Calculated properties

A Se substitutional on S in a sheet of InBiS (on 1 of 12 sublattice sites) was studied in r²SCAN+D3(BJ)+SOC (remark: doubtful: it includes the strain energy of another functional's geometry), where its substitutional energy equals 0.2 eV.
Mo substituting for V in V4AlSe8 (F-43m) (1 in 8) was studied in PET-OMat-S (machine-learned potential), where its substitutional energy equals 0.4 eV.
A Sb substitutional on Se (site 1 of 2) in monoclinic ordered HfS₁.₂Se₀.₈ (C2/m) (on 1 of 12 sublattice sites) was studied in HSE06+D3(BJ) (remark: doubtful: it includes the strain energy of another functional's geometry), where its substitutional energy equals 3.2 eV.
Within DFT (PBEsol), a Ge substitutional on P (site 4 of 5) in monoclinic B₆P₅Sb (Cm) (on 1 of 10 sublattice sites) is found to have a substitutional energy of 1.8 eV.